Simulation summary

[optB88-vdW//rev-vdW-DF2] reaction Ru(cymene)(tmm)* + O* → Ru(tmm)* + cyclo[C(CH(CH3)2)CH(O)CHC(CH3)CHCH]* on Ru(0001), cymene: p-cymene, tmm: trimethylenemethane (remark: this method puts whole depositions too far uphill): ΔE_r (each adsorbed species calculated separately) = -1.29 eV
[r2SCAN+rVV10//rev-vdW-DF2] reaction CH2CCHC* + O* → CHCCHC* + OH* on the Ir(111) surface (remark: not checked against measurements): ΔE_r (each adsorbed species calculated separately) = 0.41 eV
[RPBE//r2SCAN+rVV10] α-cristobalite SiO2(101) surface with a single-silanol density of 4.9 nm⁻², reaction O-Ru(C5H5)* + HCOOH → O-Ru(O2CH)* + CpH (co-reactant's ligand exchange; following O-H* + RuCp2 → O-Ru(C5H5)* + CpH; the grafted Ru is bonded to one O and one OH of the surface), 1.63 nm² supercell (remark: not checked against measurements; other bonds change too): energy of the separated products relative to the separated reactants = 1.78 eV
[optB88-vdW//r2SCAN+rVV10] bare copper(111), reaction [C2H5O]* + Hf(MeCp)2Me(OMe) → Me* + [C2H5O]Hf(MeCp)2(OMe) (Hf(MeCp)2Me(OMe) = methoxo(methyl)bis(methylcyclopentadienyl)hafnium) at a full inhibitor layer of ethanol (bound by EtOH → C2H5O* + ½ H2; 4.7 per nm²), surface cell area 1.48 nm² (remark: not checked against measurements; the separated products may be too high): reaction energy between isolated reactants and isolated products = -0.25 eV
[RPBE//rev-vdW-DF2] reaction WO(Cp)* → WO* + (Cp)* on W(110) (remark: this method puts whole depositions too far uphill): ΔE_r (each adsorbed species calculated separately) = 0.76 eV
[optB88-vdW//rev-vdW-DF2] reaction NH2* + O* → NH* + OH* on the Mo(321) surface (remark: not checked against measurements): ΔE_r (each adsorbed species calculated separately) = 0.40 eV
[optB88-vdW//rev-vdW-DF2] splitting of CH3NCH* into CH3N* + CH* on the mixed nitrogen/titanium-terminated TiN(100) surface (remark: not checked against measurements): ΔE_r (each adsorbed species calculated separately) = 1.21 eV
[ωB97M-V//r2SCAN+rVV10] amorphous Ta2O5 surface with an OH density of 4.7 nm⁻², reaction HfCl4 → HfCl3* + Cl*, surface cell area 1.27 nm² (remark: not checked against measurements; one patch of a glass that a learned potential made; the slab has a lower form): reaction energy with the products still adsorbed, referenced to the separated reactants = -2.30 eV
[r2SCAN+rVV10] NH2/NH-terminated amorphous Si3N4 (4.3 NH2/nm², 4.3 NH/nm²), reaction NH2* + Si(OH)(OtBu)3 → C12H27O4Si* + NH3 (Si(OH)(OtBu)3 = tris(tert-butoxy)(hydroxy)silane), surface cell area 1.16 nm² (remark: not checked against measurements; its edge-sharing tetrahedra may be unusually reactive; one patch of a glass that a learned potential made; the gaseous product is hardly bound there; the slab has a lower form): reaction energy with the products still adsorbed, referenced to the separated reactants = -1.53 eV
[r2SCAN+rVV10//rev-vdW-DF2] the reaction CH* → C* + H* on Si-terminated hexagonal MoSi2(10-11) (remark: not checked against measurements): ΔE_r (each adsorbed species calculated separately) = 0.12 eV
[optB88-vdW//rev-vdW-DF2] SiClCH3* decomposition to CH3* + SiCl* on an Si-terminated PtSi(011) slab with axes labelled so that b < a < c (remark: not checked against measurements): ΔE_r (each adsorbed species calculated separately) = -0.45 eV
[optB88-vdW//rev-vdW-DF2] TaBr(ads) + H(ads) → Ta(ads) + HBr(ads) on Al-terminated Al3Ta(110) (remark: this method puts whole depositions too far uphill): ΔE_r (each adsorbed species calculated separately) = 2.13 eV